DFT results

Q: What does r2SCAN on HSE06 geometries give for carbon in an interstitial position (C(i)) in alpha-alumina (space group No. 167) (charge +3, spin 1/2, about C1 symmetry, nucleus: Al with 6 O at 1.75 to 2.17 Å, 2.43 Å from the atom with the most spin) (remark: a lower, rearranged state exists)?
A: The ²⁷Al quadrupolar coupling constant is 4.08 MHz and the integrated spin magnetization in the atom's Voronoi volume is 0.006 electrons.

Task: estimate the r2SCAN on HSE06 geometries result for carbon substituting for nitrogen (CN) in aluminum nitride (charge +2, spin 1/2, about Cs symmetry, nucleus: Al with 4 N at 1.86 to 2.01 Å, 3.02 Å from the atom with the most spin, mean of 2 alike) (remark: this charge is never the stable one; the ground state is unsure).
Answer: ²⁷Al quadrupolar coupling constant 10.1 MHz and integrated spin magnetization in the atom's Voronoi volume 0.014 electrons

Q: What does DD-PBE0 on HSE06 geometries give for substitutional aluminum complexed with iron in an interstitial position (Al(Si)–Fe(i)) in silicon (charge 0, spin 3/2, about Cs symmetry, nucleus: Al with 4 Si at 2.38 to 2.49 Å and 1 Fe at 2.46 Å, part of the defect, 2.46 Å from the atom with the most spin)?
A: The ²⁷Al quadrupolar coupling constant is -11.1 MHz and the integrated spin magnetization in the atom's Voronoi volume is 0.062 electrons.